Simulation summary

We ran GGA-PBEsol on SrCo2O3 (Cmmm) and found that its bulk modulus is 108 GPa.
We ran GGA-PBEsol on NiZnAs (F-43m) (remark: without LO-TO splitting) and found that its highest zone-center phonon is 225 cm-1.
When Sr2Ca2Bi2S (strontium calcium bismuth sulfide) (I4/mmm, No. 139) is calculated with TASK, the electron effective mass is 0.31 m_e.
When SrZn2F6 (P-31m) (-2% uniaxial strain along [1-100]) is calculated with HSE06 hybrid DFT, the calculated band gap is 7.14 eV.
We ran HSE06+D3(BJ) on CoRhO4 (P2/m) (remark: doubtful: the cell and its end members may not have kept one structure) and found that its energy of mixing from CoO2 and RhO2 in the R-3m structure is -8.805 meV/atom.
We ran DD-PBE0 on LiZrIrGe (lithium zirconium iridium germanide) (F-43m, No. 216) and found that its calculated band gap is 1.87 eV.
We ran GGA-PBEsol on TiW2Ru (Immm) and found that its bulk modulus is 271 GPa.
When CsAlC2O6 (R-3, No. 148) is calculated with GGA-PBEsol (remark: doubtful), the hole mass (harmonic mean over directions) is 3.929 m_e.
When SrMg2La (P4/mmm) is calculated with MACE-MPA-0 (machine-learned potential), the formation energy is -0.08 eV/atom.
We ran r2SCAN meta-GGA on CoNi2Ag intermetallic (R-3m, No. 166) and found that its density of states within about 0.2 eV of the Fermi level is 0.984 states/eV per atom, its mean Fermi velocity is 3.665 10⁵ m/s, its spin polarisation near the Fermi level is -71.22 % and its largest spin moment on one atom is 2.044 μB.
We ran vdW-DF2 on Zr6Cr3IrPt2 intermetallic (Cmmm, No. 65) and found that its density of states within about 0.4 eV of the Fermi level is 0.772 states/eV per atom, its spin polarisation near the Fermi level is -36.02 % and its largest spin moment on one atom is 1.037 μB.
When Mg5ZnS2Se2Te2 (P1, No. 1) is calculated with GGA-PBEsol, the volume is 26.3 Å³/atom.